[r2SCAN meta-GGA] orthorhombic Sn2Pb3Si3 (Amm2): heat of formation = 0.3 eV atom⁻¹
[rVV10] trigonal WSnS2Se2 (P-3m1): heat of formation = -0.3 eV atom⁻¹
[PET-MAD-S 1.6 (machine-learned potential)] hexagonal ordered Mo0.75W0.25Te2 (P-6m2) (remark: doubtful: it includes the strain energy of another functional's geometry): heat of formation = -0.2 eV atom⁻¹
[r2SCAN meta-GGA] tetragonal LaHfCu2 (P4/mmm): heat of formation = -0.1 eV atom⁻¹
[rVV10] trigonal CoSF (P3m1): heat of formation = -1.2 eV atom⁻¹
[MACE-MPA-0 (machine-learned potential)] tetragonal CaPtSi (P4/nmm): heat of formation = -0.8 eV atom⁻¹
[MACE-MPA-0 (machine-learned potential)] Sn2Pb2CGe3 (Pmm2): heat of formation = 0.4 eV atom⁻¹
[DFT-LDA] tetragonal BeCu2SnTe4 (I-4) (remark: doubtful: it includes the strain energy of another functional's geometry): heat of formation = -0.1 eV atom⁻¹